Simulation summary

## Ta5Mo (P4/mmm), (110) surface
DFT (r2SCAN) results
surface energy: 2.63 J/m2

## Mg2CdSe3 (Cc), (101) surface
r²SCAN+rVV10 results
surface energy: 0.58 J/m2